Relaxed structures from a DFT study of Pt on In's site in InAlP2 (P-4m2)

They can include metastable forms and reference structures, such as a clean host or a free molecule. Learned potentials proposed many of the starting structures, and made any amorphous part.

A periodic cell (Al24In23P48Pt, atomic moments summing to 0.6 μB), relaxed in r2SCAN:
96
Lattice="0 8.0328 11.3876 8.0328 -12.0491 0 8.0328 12.0491 0" pbc="T T T"
In 8.016 -8.198 0.022
In 8.035 -4.051 0.007
In 4.015 -4.005 0.003
In 12.064 -3.999 0.004
Pt 0.038 0.012 0.02
In 3.999 4.005 0.004
In 12.053 4.011 0.003
In 8.048 8.207 0.01
P 8.026 -6.109 1.531
P 4.013 -1.993 1.547
P 8.038 -2.015 1.543
P 12.072 -1.984 1.542
P 3.986 1.988 1.541
P 8.023 2.033 1.544
P 12.045 2 1.548
P 4.018 6.026 1.54
P 12.043 6.027 1.545
P 8.034 6.118 1.526
P 8.056 10.294 1.547
P 7.973 -10.29 1.566
Al 6.018 -6.039 2.839
Al 10.037 -6.042 2.828
Al 6.023 -2.001 2.836
Al 10.054 -1.995 2.831
Al 1.981 1.949 2.848
Al 6.003 2.011 2.832
Al 10.036 2.018 2.841
Al 6.027 6.05 2.832
Al 10.034 6.045 2.841
Al 14.022 1.972 2.881
Al 6.036 10.102 2.854
Al 10.053 10.087 2.861
P 6.025 -4.02 4.121
P 10.054 -4.021 4.11
P 6.021 0.006 4.136
P 10.045 0.009 4.139
P 1.992 3.989 4.113
P 6.024 4.03 4.123
P 10.039 4.032 4.143
P 14.05 4.006 4.139
P 6.046 8.06 4.122
P 10.03 8.055 4.13
P 2.025 -0.005 4.202
P 14.031 0 4.21
In 8.042 -4.011 5.663
In 4.043 0 5.732
In 8.033 0.013 5.678
In 12.018 -0.002 5.742
In 4.009 4.009 5.676
In 8.026 4.02 5.694
In 12.046 4.022 5.711
In 16.061 4.004 5.68
In 4.027 8.046 5.673
In 8.033 8.034 5.7
In 12.049 8.042 5.682
In 8.029 12.045 5.727
P 8.038 -6.025 7.203
P 8.028 -2.003 7.209
P 8.031 2.009 7.246
P 4.021 6.031 7.219
P 8.037 6.026 7.249
P 4.022 2.019 7.26
P 12.04 2.017 7.277
P 12.068 6.047 7.26
P 3.994 10.022 7.269
P 8.024 10.029 7.263
P 12.056 10.023 7.265
P 8.034 14.066 7.257
Al 9.997 -2.051 8.541
Al 6.051 -2.027 8.537
Al 1.998 6.038 8.507
Al 6.019 6.029 8.539
Al 14.101 6.075 8.543
Al 6.03 2.005 8.557
Al 10.025 1.994 8.566
Al 10.048 6.029 8.55
Al 6.01 10.039 8.557
Al 10.038 10.035 8.554
Al 6.028 14.08 8.561
Al 10.039 14.072 8.557
P 6.027 -0.021 9.835
P 10.018 -0.041 9.844
P 2.012 4.047 9.832
P 6.029 4.02 9.839
P 10.046 4.014 9.847
P 14.075 4.062 9.84
P 5.99 8.031 9.845
P 10.073 8.032 9.85
P 6.014 12.06 9.843
P 10.043 12.055 9.838
P 1.84 7.993 9.857
P 14.255 8.064 9.895
In 3.911 8.025 11.35
In 8.03 8.04 11.377
In 12.153 8.046 11.352
In 8.03 12.099 11.386

A periodic cell (Al24In23P48Pt, charge +2, atomic moments summing to 0.6 μB), relaxed in r2SCAN:
96
Lattice="0 8.0328 11.3876 8.0328 -12.0491 0 8.0328 12.0491 0" pbc="T T T"
In 4.025 -4.021 0.002
In 12.044 -4.019 0.005
Pt 0.013 -0.009 0.017
In 3.943 0.003 0.004
In 8.031 0.011 -0.001
In 12.122 0.004 0.012
In 4.022 4.024 0.006
In 12.052 4.026 0.006
P 8.021 -10.246 1.498
P 8.034 -6.083 1.54
P 4.008 -2.003 1.539
P 8.033 -2.014 1.537
P 12.059 -2.004 1.545
P 4.009 2.006 1.546
P 12.058 2.011 1.548
P 8.032 6.09 1.548
P 8.023 10.235 1.499
P 8.034 2.035 1.555
P 4.02 6.026 1.552
P 12.048 6.027 1.555
Al 6.023 -6.04 2.835
Al 10.042 -6.04 2.833
Al 6.026 -2 2.833
Al 10.036 -2.001 2.834
Al 6.022 6.05 2.844
Al 10.041 6.046 2.845
Al 2.033 1.954 2.861
Al 6.022 2.02 2.851
Al 10.043 2.018 2.851
Al 14.029 1.954 2.868
Al 5.998 10.086 2.866
Al 10.067 10.088 2.858
P 6.019 -4.019 4.115
P 10.054 -4.021 4.115
P 6.017 0.002 4.137
P 10.05 0.003 4.137
P 1.994 3.992 4.12
P 6.024 4.041 4.144
P 10.048 4.036 4.147
P 14.071 3.993 4.122
P 6.044 8.059 4.135
P 10.021 8.064 4.128
P 2.017 -0.011 4.202
P 14.047 -0.008 4.202
In 8.036 -4.008 5.648
In 4.056 -0.001 5.74
In 8.036 0.032 5.667
In 12.015 0.005 5.734
In 4.007 4.012 5.692
In 8.035 4.024 5.697
In 12.061 4.01 5.697
In 4.015 8.048 5.679
In 8.033 8.036 5.707
In 12.054 8.047 5.675
In 8.029 12.045 5.741
In 8.032 16.036 5.676
P 8.034 -6.021 7.193
P 8.039 -2.001 7.197
P 8.034 2.01 7.245
P 4.018 2.018 7.264
P 12.05 2.018 7.269
P 3.992 6.047 7.252
P 8.033 6.03 7.256
P 12.077 6.051 7.256
P 3.995 10.023 7.277
P 8.035 10.025 7.273
P 12.079 10.007 7.284
P 8.035 14.069 7.261
Al 6.09 -1.975 8.535
Al 9.994 -1.98 8.526
Al 6.033 2.016 8.547
Al 10.033 2.016 8.548
Al 1.96 6.001 8.521
Al 6.012 6.025 8.544
Al 10.049 6.027 8.546
Al 14.112 6.008 8.526
Al 6.015 10.046 8.558
Al 10.051 10.042 8.563
Al 6.028 14.061 8.554
Al 10.039 14.059 8.556
P 6.031 -0.001 9.847
P 10.045 -0.006 9.844
P 2.013 4.03 9.844
P 6.025 4.019 9.838
P 10.046 4.02 9.84
P 14.056 4.034 9.844
P 5.979 8.034 9.842
P 10.091 8.032 9.848
P 6.023 12.056 9.845
P 10.05 12.053 9.845
P 1.785 8.035 9.884
P 14.292 8.043 9.908
In 8.041 -0.074 11.379
In 8.034 3.993 11.383
In 8.036 12.086 11.386
In 8.035 16.143 11.371

A periodic cell (Al12In11P24Pt, charge +2, net moment 1 μB), relaxed in HSE06:
48
Lattice="-4.0164 -8.0328 -5.6938 4.0164 -8.0328 5.6938 -8.0328 4.0164 5.6938" pbc="T T T"
Al -6.077 -6.072 -2.832
P -2.016 -12.016 -1.557
P -2.059 -4.051 -1.557
P -6.076 -4.044 -1.564
P -6.026 -8.036 -1.523
P -2.015 -8.036 -1.498
In -4.013 -12.032 0.005
In -4.032 -8.046 0.048
In -8.099 -4.028 0.015
In -4.061 -4.036 0.01
P -0.013 -14.246 1.476
P -8.03 -6.029 1.539
P -8.043 -2.009 1.523
P -4.026 -2.014 1.531
P -0.001 -1.807 1.467
P -4.029 -10.068 1.596
P 0.022 -10.079 1.575
P -4.002 -6.028 1.564
P 0.046 -5.989 1.566
Al -6.074 -10.005 2.841
Al -6.013 -6.013 2.843
Al -1.98 -6.007 2.842
Al -6.038 -2.019 2.833
Al -2.046 -1.959 2.845
Al -2.002 -10.053 2.86
Al -10 -5.966 2.853
Al -10.013 -2.065 2.853
P -5.998 -8.025 4.142
P -1.921 -8.026 4.129
P -6.033 -4.013 4.136
P -1.964 -3.986 4.108
P -6.044 -0.011 4.134
P -6.252 -12.061 4.201
P 2.211 -8.036 4.202
In -3.999 -4.003 5.637
In -8.01 -8.071 5.656
In -3.964 -8.047 5.659
In 0.062 -8.023 5.734
Pt 4.004 -8.027 5.691
In -8.009 -4.019 5.709
In -8.05 0.041 5.653
In -4.04 0.012 5.68
P -4.017 -6.022 7.18
P -4.007 -2.007 7.199
P -0.032 -5.998 7.255
Al -5.967 -6.084 8.52
Al -2.077 -6.068 8.52
Al -5.956 -1.955 8.527

A periodic cell (Al12In11P24Pt, net moment 1 μB), relaxed in HSE06:
48
Lattice="-4.0164 -8.0328 -5.6938 4.0164 -8.0328 5.6938 -8.0328 4.0164 5.6938" pbc="T T T"
P -4.067 -6.251 -4.133
Al -2.026 -6.063 -2.829
Al -6.055 -6.04 -2.815
P -1.995 -12.051 -1.553
P -2.029 -4.007 -1.56
P -6.034 -8.025 -1.507
P -1.998 -8.035 -1.491
P -6.068 -4.023 -1.533
Pt -0.002 -16.041 0.012
In 0.005 -12.18 0.025
In -3.998 -12.055 0.001
In -4.023 -8.053 0.044
In -8.156 -4.04 -0.034
In -4.035 -4.013 0.007
In -0.005 -3.884 -0.006
P -8.039 -6.027 1.542
P 0.022 -5.96 1.529
P -8.064 -2.036 1.531
P -4.002 -1.993 1.541
P 0.063 -1.765 1.518
P -4.026 -10.075 1.584
P 0.018 -10.092 1.552
P -4.012 -6.025 1.562
Al -6.033 -6.054 2.846
Al -1.983 -6.018 2.839
Al -6.04 -2.026 2.823
Al -1.979 -1.944 2.832
Al -6.074 -10.108 2.854
Al -1.997 -10.053 2.857
Al -10.013 -5.995 2.877
P -6.037 -8.084 4.138
P -1.949 -8.032 4.14
P -6.033 -4.034 4.128
P -1.966 -3.988 4.104
P -6.05 -0.011 4.118
P -6.222 -12.139 4.162
P 2.194 -8 4.161
In -3.997 -4.02 5.64
In -3.998 -8.071 5.658
In 0.119 -8.031 5.66
In -8.009 -4.016 5.723
In -4.053 -0.001 5.688
P -4.016 -6.043 7.173
P 0.001 -6.037 7.23
P -4.022 -2.023 7.2
Al -2.032 -6.053 8.491
Al -5.979 -6.007 8.532
Al -5.999 -2.003 8.523

A periodic cell (Al12In11P24Pt, charge -1, net moment 2 μB), relaxed in HSE06:
48
Lattice="-4.0164 -8.0328 -5.6938 4.0164 -8.0328 5.6938 -8.0328 4.0164 5.6938" pbc="T T T"
Al -5.994 -6.032 -2.855
Al -2.04 -10.028 -2.846
Al -2.039 -6.029 -2.847
P -1.987 -12.061 -1.555
P -6.031 -8.026 -1.533
P -2.006 -8.029 -1.528
P -6.062 -4.022 -1.539
P -2.009 -4.006 -1.544
In 0.009 -12.162 0.034
In -3.99 -12.065 0
In -4.019 -8.041 0.015
In 0.002 -8.034 0.018
In -8.157 -4.015 -0.049
In -4.03 -4.003 -0.002
In -0.009 -3.898 0.039
P 0.003 -14.229 1.524
P 0.015 -10.076 1.54
P -8.06 -6.009 1.538
P 0.017 -5.99 1.539
P -8.057 -2.017 1.532
P 0.003 -1.822 1.518
P -4.012 -10.057 1.559
P -4.017 -6.02 1.554
P -4.009 -1.994 1.55
Al -6.048 -10.082 2.846
Al -1.991 -10.051 2.848
Al -6.044 -6.031 2.839
Al -1.989 -6.03 2.845
Al -6.04 -1.997 2.829
Al -1.974 -1.985 2.836
P -6.035 -8.052 4.13
P -1.956 -8.039 4.148
P -6.034 -4.013 4.132
P -1.985 -4.012 4.132
P -6.057 0.015 4.132
P -6.21 -12.063 4.157
P 2.193 -8.038 4.174
Pt -8.026 -12.039 5.695
In -4.002 -8.048 5.664
In 0.127 -8.032 5.66
In -4.008 -4.018 5.67
In -4.043 0.015 5.681
P -4.022 -6.037 7.203
P 0.013 -6.038 7.243
P -4.022 -2.004 7.209
Al -2.025 -6.001 8.524
Al -6.003 -6.002 8.551
Al -6.002 -2.04 8.552

A periodic cell (Al12In11P24Pt, charge -2, net moment 1 μB), relaxed in HSE06:
48
Lattice="-4.0164 -8.0328 -5.6938 4.0164 -8.0328 5.6938 -8.0328 4.0164 5.6938" pbc="T T T"
Al -2.073 -10.026 -2.868
Al -5.95 -6.044 -2.895
Al -2.038 -6.01 -2.868
P -1.987 -12.07 -1.572
P -6.014 -4.029 -1.563
P -1.992 -3.991 -1.553
P -6.039 -8.028 -1.539
P -1.994 -8.019 -1.549
In -8.11 -3.994 -0.079
In 0.002 -12.188 0.038
In -3.982 -12.074 -0.006
In -8.053 -8.011 0.009
In -4.01 -8.03 -0.014
In -0.006 -8.028 0.021
In -4.008 -3.996 -0.009
In -0.015 -3.87 0.058
P 0.046 -14.268 1.489
P 0.004 -10.083 1.516
P -4.005 -10.042 1.528
P -8.065 -5.982 1.537
P -4.025 -6.018 1.547
P 0.008 -5.985 1.539
P -8.038 -2.012 1.539
P -0.036 -1.8 1.524
P -4.018 -1.987 1.552
Al -1.993 -10.052 2.833
Al -6.053 -6.018 2.839
Al -1.999 -6.036 2.845
Al -6.035 -1.972 2.843
Al -1.98 -2.003 2.837
Al -6.012 -10.081 2.858
Al 1.997 -9.987 2.869
Al 2.012 -6.101 2.887
P -6.04 -8.035 4.131
P -2.001 -8.044 4.147
P -6.035 -3.999 4.14
P -2.002 -4.027 4.148
P -6.049 0.044 4.149
P -6.152 -12.008 4.189
P 2.144 -8.06 4.205
In 0.095 -8.031 5.64
In -4.022 -8.026 5.688
In -4.014 -4.01 5.697
Pt -8.019 3.994 5.687
P -4.019 -6.018 7.24
P 0.02 -6.045 7.243
P -4.019 -2 7.24
Al -2.003 -5.939 8.564

A periodic cell (Al12In11P24Pt, charge -3), relaxed in HSE06:
48
Lattice="-4.0164 -8.0328 -5.6938 4.0164 -8.0328 5.6938 -8.0328 4.0164 5.6938" pbc="T T T"
Al -2.09 -10.043 -2.888
Al -5.938 -5.992 -2.907
Al -2.088 -5.984 -2.896
P -1.981 -12.058 -1.562
P -6.024 -8.011 -1.569
P -2.007 -8.01 -1.58
P -1.978 -3.973 -1.56
P -6.029 -3.993 -1.548
In -8.144 -3.996 -0.088
In -3.988 -12.063 -0.01
In -8.036 -8.02 -0.011
In -4.009 -8.028 -0.026
In -0.025 -8.016 0.001
In -3.998 -3.977 -0.026
In -0.01 -12.143 0.069
In -0.008 -3.881 0.069
P 0.007 -14.205 1.468
P -4.02 -10.031 1.534
P 0.004 -10.032 1.534
P -8.063 -5.991 1.529
P -4.028 -6.006 1.534
P -0.01 -5.995 1.531
P -8.056 -2.011 1.538
P -4.002 -1.972 1.541
P 0.006 -1.821 1.476
Al -2 -10.025 2.837
Al -6.055 -6.027 2.833
Al -2.007 -6.026 2.843
Al -6.031 -1.975 2.824
Al -1.927 -1.991 2.791
Al -6.034 -10.114 2.885
Al 1.999 -9.937 2.902
Al 1.989 -6.093 2.897
P -6.055 -8.04 4.134
P -6.035 -4.001 4.131
P -2.01 -4.009 4.139
P -6.046 0.028 4.142
P -6.192 -12.049 4.199
P -2.011 -8.023 4.159
P 2.191 -8.012 4.224
In 0.124 -8.01 5.618
Pt -8.009 -12.033 5.686
In -4.038 -8.019 5.695
In -4.014 -4.014 5.701
P 0.023 -6.036 7.236
P -4.032 -1.999 7.241
P -4.023 -6.015 7.254
Al -1.988 -5.944 8.568

A periodic cell (Al12In11P24Pt, charge +3), relaxed in HSE06:
48
Lattice="-4.0164 -8.0328 -5.6938 4.0164 -8.0328 5.6938 -8.0328 4.0164 5.6938" pbc="T T T"
Al -6.098 -6.088 -2.858
P -2.037 -11.988 -1.564
P -6.054 -4.058 -1.599
P -2.069 -4.079 -1.576
P -6.017 -8.046 -1.547
P -2.025 -8.043 -1.521
In -4.029 -12.015 0.006
In -4.035 -8.05 0.04
In -4.058 -4.051 0
In -8.011 -4.036 0.044
P -0.021 -14.208 1.389
P 0 -1.848 1.384
P -8.002 -6.045 1.537
P -8.022 -2.009 1.524
P -4.036 -2.032 1.519
P -4.046 -10.065 1.608
P 0.023 -10.055 1.592
P -3.996 -6.034 1.551
P 0.048 -6.01 1.586
Al -9.981 -5.96 2.819
Al -5.99 -6.006 2.845
Al -1.988 -6 2.842
Al -10.004 -2.085 2.816
Al -6.025 -2.032 2.844
Al -2.06 -1.961 2.819
Al -6.076 -9.976 2.871
Al -2.012 -10.045 2.858
P -1.944 -8.018 4.125
P -6.027 -4.018 4.148
P -1.967 -3.977 4.099
P -6.018 -0.031 4.147
P -5.981 -8.001 4.159
P -6.22 -12.054 4.291
P 2.165 -8.024 4.275
In -8.016 -7.994 5.621
In -3.992 -3.999 5.646
In -8.05 -0.043 5.612
In -3.962 -8.031 5.686
Pt 3.995 -8.033 5.685
In -8.015 -4.016 5.692
In -4.015 -0.006 5.686
In -0.021 -8.014 5.776
P -4.016 -6.007 7.215
P -4 -2.016 7.228
P -0.064 -5.973 7.266
Al -5.969 -6.095 8.539
Al -5.953 -1.932 8.543
Al -2.089 -6.081 8.564

A periodic cell (Al12In11P24Pt, charge +1, net moment 2 μB), relaxed in HSE06:
48
Lattice="-4.0164 -8.0328 -5.6938 4.0164 -8.0328 5.6938 -8.0328 4.0164 5.6938" pbc="T T T"
Al -6.065 -6.068 -2.854
P -2.023 -12.021 -1.568
P -6.032 -4.043 -1.577
P -2.039 -4.04 -1.58
P -6.032 -8.036 -1.53
P -2.007 -8.035 -1.515
In -4.018 -12.036 0
In -4.027 -8.045 0.029
In -8.051 -4.032 -0.01
In -4.032 -4.027 -0.003
P -0.027 -14.261 1.471
P -8.014 -6.024 1.543
P -8.031 -2.02 1.529
P -4.027 -2.009 1.53
P 0.018 -1.796 1.462
P -4.033 -10.06 1.58
P 0.015 -10.078 1.559
P -4.009 -6.025 1.551
P 0.028 -5.978 1.552
Al -10.006 -5.975 2.834
Al -1.995 -6.011 2.84
Al -10.029 -2.063 2.826
Al -6.03 -2.019 2.84
Al -2.024 -1.955 2.819
Al -6.057 -10.053 2.873
Al -2.008 -10.049 2.851
Al -6.012 -6.027 2.852
P -6.011 -8.042 4.15
P -1.976 -8.026 4.131
P -6.024 -4.018 4.144
P -1.976 -3.983 4.103
P -6.027 -0.008 4.14
P -6.152 -12.076 4.239
P 2.116 -8.016 4.228
In -8.044 0.06 5.65
In -8.03 -8.089 5.662
In -3.992 -8.037 5.688
In 0.019 -8.021 5.707
Pt 4.002 -8.027 5.681
In -8.014 -4.014 5.707
In -3.994 -4.008 5.661
In -4.029 -0.002 5.702
P -4.015 -6.016 7.219
P -0.033 -6.006 7.246
P -4.009 -2.019 7.232
Al -5.99 -6.03 8.546
Al -2.046 -6.035 8.55
Al -5.987 -1.988 8.546

A periodic cell (Al12In11P24Pt, charge +1), relaxed in HSE06:
48
Lattice="-4.0164 -8.0328 -5.6938 4.0164 -8.0328 5.6938 -8.0328 4.0164 5.6938" pbc="T T T"
P -4.011 -6.24 -4.151
Al -1.99 -9.988 -2.806
Al -6.051 -6.064 -2.814
Al -1.987 -6.069 -2.805
P -1.997 -12.045 -1.552
P -6.041 -8.026 -1.496
P -2.002 -8.033 -1.468
P -6.086 -4.04 -1.539
P -2.051 -4.023 -1.548
Pt -0.015 -16.052 0.011
In -3.998 -12.052 0.006
In -8.168 -4.023 -0.012
In -4.061 -4.017 0.019
In -0.016 -3.908 -0.008
In -4.032 -8.042 0.058
P -8.061 -6.013 1.545
P -8.06 -2.013 1.523
P -4.016 -1.995 1.547
P 0.006 -1.776 1.527
P -4.017 -10.074 1.589
P 0.021 -10.096 1.56
P -4.011 -6.019 1.575
P 0.038 -5.972 1.554
Al -6.078 -10.042 2.816
Al -6.037 -6.023 2.842
Al -1.978 -6.012 2.844
Al -6.047 -2.004 2.829
Al -1.992 -10.065 2.859
Al -2.026 -1.951 2.866
P -6.283 -12.067 4.148
P -6.012 -8.054 4.122
P -1.91 -8.037 4.123
P 2.247 -8.044 4.143
P -6.034 -4.011 4.124
P -1.958 -3.99 4.112
P -6.065 0.019 4.117
In -3.966 -8.065 5.634
In -4.001 -4.007 5.629
In -8.002 -8.135 5.686
In 0.128 -8.035 5.687
In -7.997 -4.018 5.726
In -4.069 0.033 5.679
P -4.018 -6.039 7.147
P 0.001 -6.026 7.243
P -4.017 -1.999 7.174
Al -5.967 -6.065 8.504
Al -2.066 -6.041 8.482
Al -5.963 -1.983 8.514

A periodic cell (Al12In11P24Pt, charge -1), relaxed in HSE06:
48
Lattice="-4.0164 -8.0328 -5.6938 4.0164 -8.0328 5.6938 -8.0328 4.0164 5.6938" pbc="T T T"
P -3.868 -6.258 -4.199
Al -2.097 -9.994 -2.874
Al -5.936 -6.099 -2.906
P -1.996 -12.072 -1.593
P -6.035 -4.07 -1.583
P -6.053 -8.042 -1.52
P -1.99 -8.024 -1.526
P -2.012 -4.016 -1.529
In -8.136 -3.978 -0.081
In -8.079 -7.985 0.007
In -4.015 -8.026 -0.007
In 0.003 -8.04 0.035
In -4.042 -4.013 0
In -0.033 -3.879 0.066
P 0 -10.127 1.494
P -3.982 -10.049 1.512
P -8.089 -5.962 1.536
P -8.022 -1.996 1.523
P -4.022 -6.023 1.556
P 0.039 -5.994 1.569
P -4.049 -2.001 1.559
P -0.151 -1.795 1.555
Al -1.983 -10.08 2.828
Al 1.991 -10.069 2.828
Al -5.996 -10.003 2.797
Al -1.989 -6.054 2.849
Al -6.059 -5.986 2.833
Al -10.002 -2.002 2.865
Al -6.051 -1.954 2.856
Al -2.064 -2.033 2.894
P -1.956 -8.069 4.14
P -6.019 -8.004 4.113
P -6.043 -3.981 4.144
P -6.203 -11.897 4.163
P 2.194 -8.166 4.192
P -1.998 -4.058 4.165
P -6.074 0.074 4.155
In -8.01 -8.192 5.686
In 0.122 -8.055 5.66
In -3.991 -8.021 5.663
In 0.042 -4.057 5.689
In -4.022 -4.01 5.691
Pt -8.005 3.97 5.703
P -4.022 -6.022 7.223
P -4.013 -1.987 7.217
P 0.016 -6.05 7.258
Al -2.041 -5.914 8.569
Al -5.971 -2.105 8.59

A periodic cell (Al12In11P24Pt, net moment 3 μB), relaxed in HSE06:
48
Lattice="-4.0164 -8.0328 -5.6938 4.0164 -8.0328 5.6938 -8.0328 4.0164 5.6938" pbc="T T T"
Al -6.02 -6.049 -2.883
P -2.011 -12.029 -1.565
P -6.023 -8.037 -1.558
P -2.012 -8.037 -1.553
P -6.039 -4.038 -1.571
P -2.022 -4.037 -1.569
In -4.01 -12.045 0
In -4.021 -8.047 0.006
In 0 -8.035 0.003
In -8.069 -4.023 -0.019
In -4.026 -4.021 -0.012
In -0.008 -3.993 -0.01
Pt -0.005 0 0.003
P -0.011 -14.172 1.442
P 0 -1.891 1.441
P -8.028 -6.021 1.538
P -4.009 -6.028 1.542
P -8.036 -2.018 1.535
P -4.02 -2.011 1.536
P -4.031 -10.054 1.572
P 0.016 -10.05 1.565
P 0.026 -6.015 1.559
Al -10.053 -6.003 2.808
Al -6.019 -6.024 2.843
Al -1.994 -6.021 2.844
Al -10.062 -2.035 2.807
Al -6.028 -2.012 2.838
Al -1.993 -1.986 2.805
Al -6.049 -10.054 2.884
Al -2.005 -10.045 2.85
P -6.017 -8.027 4.147
P -1.979 -8.029 4.145
P -6.026 -4.016 4.143
P -1.989 -3.998 4.121
P -6.03 -0.008 4.141
P -6.163 -12.052 4.238
P 2.134 -8.028 4.239
In -8.03 -8.054 5.687
In -4 -8.034 5.693
In 0.041 -8.021 5.704
In -4.003 -4.011 5.68
In -4.018 0 5.687
P -4.018 -6.02 7.235
P -4.01 -2.008 7.237
P -0.026 -6.01 7.257
Al -5.999 -6.013 8.571
Al -2.042 -6.013 8.573
Al -5.992 -2.016 8.571

A periodic cell (Al12In11P24Pt, net moment 1 μB), relaxed in HSE06:
48
Lattice="-4.0164 -8.0328 -5.6938 4.0164 -8.0328 5.6938 -8.0328 4.0164 5.6938" pbc="T T T"
P -4.004 -6.267 -4.155
Al -2.004 -9.998 -2.822
Al -6.026 -6.062 -2.839
Al -1.997 -6.056 -2.827
P -1.994 -12.055 -1.562
P -6.053 -4.036 -1.555
P -2.029 -4.011 -1.555
P -6.044 -8.027 -1.503
P -2 -8.027 -1.491
In -3.994 -12.057 -0.003
In -4.025 -8.042 0.038
In -8.13 -4.022 -0.036
In -4.041 -4.011 0.008
In -0.011 -3.883 0.002
P 0.016 -10.095 1.536
P 0.024 -5.971 1.537
P -8.046 -2.018 1.531
P -4.012 -1.99 1.545
P 0.007 -1.753 1.531
P -4.021 -10.069 1.569
P -8.054 -6.006 1.551
P -4.017 -6.019 1.563
Al -6.057 -10.076 2.842
Al -1.995 -10.062 2.84
Al -6.039 -6.029 2.846
Al -1.988 -6.017 2.836
Al -6.037 -1.998 2.833
Al -2.009 -1.956 2.853
P -6.021 -8.059 4.129
P -1.956 -8.039 4.12
P -6.028 -4.011 4.13
P -1.972 -3.998 4.115
P -6.052 0.022 4.13
P -6.2 -12.065 4.18
P 2.154 -8.045 4.155
In -8.015 -8.16 5.697
In -3.988 -8.054 5.658
In 0.091 -8.032 5.663
Pt 3.981 -8.025 5.703
In -8.007 -4.016 5.719
In -4 -4.01 5.652
In -4.058 0.021 5.701
P -4.013 -6.033 7.183
P 0.006 -6.03 7.238
P -4.02 -2.007 7.205
Al -5.993 -6.026 8.52
Al -2.033 -6.005 8.516
Al -5.994 -2.02 8.531

A periodic cell (Al12In11P24Pt, charge +2, net moment 1 μB), relaxed in DD-RSH-CAM:
48
Lattice="-4.0164 -8.0328 -5.6938 4.0164 -8.0328 5.6938 -8.0328 4.0164 5.6938" pbc="T T T"
Al -6.077 -6.073 -2.834
P -2.015 -12.013 -1.564
P -2.061 -4.054 -1.564
P -6.078 -4.046 -1.571
P -6.025 -8.036 -1.529
P -2.015 -8.036 -1.503
In -4.012 -12.033 0.005
In -4.032 -8.048 0.049
In -8.105 -4.028 0.013
In -4.062 -4.036 0.01
P -0.014 -14.253 1.48
P -8.029 -6.029 1.544
P -8.043 -2.01 1.528
P -4.027 -2.015 1.536
P -0.001 -1.8 1.47
P -4.031 -10.07 1.605
P 0.023 -10.081 1.583
P -4 -6.029 1.569
P 0.048 -5.987 1.572
Al -6.076 -10.007 2.845
Al -6.013 -6.013 2.843
Al -1.978 -6.006 2.843
Al -6.038 -2.019 2.833
Al -2.045 -1.957 2.842
Al -2.002 -10.053 2.862
Al -10.001 -5.964 2.85
Al -10.015 -2.067 2.851
P -5.998 -8.024 4.137
P -1.917 -8.025 4.123
P -6.034 -4.013 4.131
P -1.962 -3.984 4.1
P -6.045 -0.012 4.128
P -6.259 -12.061 4.197
P 2.215 -8.036 4.198
In -3.997 -4.003 5.635
In -8.01 -8.077 5.657
In -3.962 -8.047 5.659
In 0.068 -8.022 5.734
Pt 4.003 -8.027 5.69
In -8.009 -4.019 5.71
In -8.052 0.046 5.654
In -4.041 0.012 5.679
P -4.018 -6.022 7.185
P -4.007 -2.008 7.204
P -0.035 -5.997 7.263
Al -5.966 -6.084 8.524
Al -2.08 -6.066 8.524
Al -5.953 -1.956 8.531

A periodic cell (Al12In11P24Pt, net moment 1 μB), relaxed in DD-RSH-CAM:
48
Lattice="-4.0164 -8.0328 -5.6938 4.0164 -8.0328 5.6938 -8.0328 4.0164 5.6938" pbc="T T T"
P -4.066 -6.256 -4.124
Al -2.025 -6.063 -2.829
Al -6.056 -6.04 -2.814
P -1.995 -12.05 -1.562
P -2.03 -4.007 -1.567
P -6.035 -8.025 -1.511
P -1.998 -8.034 -1.495
P -6.07 -4.023 -1.538
Pt 0 -16.039 0.019
In 0.005 -12.185 0.024
In -3.997 -12.055 0.001
In -4.023 -8.053 0.045
In -8.161 -4.039 -0.036
In -4.036 -4.013 0.006
In -0.006 -3.879 -0.008
P -8.039 -6.026 1.546
P 0.022 -5.957 1.533
P -8.064 -2.037 1.536
P -4.003 -1.993 1.546
P 0.061 -1.76 1.523
P -4.026 -10.075 1.591
P 0.017 -10.097 1.557
P -4.011 -6.025 1.568
Al -6.033 -6.055 2.847
Al -1.982 -6.017 2.839
Al -6.04 -2.026 2.824
Al -1.98 -1.943 2.831
Al -6.075 -10.11 2.856
Al -1.997 -10.053 2.858
Al -10.013 -5.993 2.876
P -6.037 -8.084 4.132
P -1.946 -8.031 4.135
P -6.033 -4.034 4.122
P -1.964 -3.987 4.097
P -6.05 -0.011 4.111
P -6.229 -12.14 4.157
P 2.202 -8.002 4.157
In -3.996 -4.019 5.639
In -3.997 -8.071 5.657
In 0.125 -8.031 5.658
In -8.008 -4.016 5.724
In -4.054 -0.001 5.688
P -4.017 -6.043 7.178
P 0.001 -6.038 7.235
P -4.022 -2.023 7.206
Al -2.032 -6.051 8.491
Al -5.98 -6.006 8.532
Al -5.999 -2.006 8.525
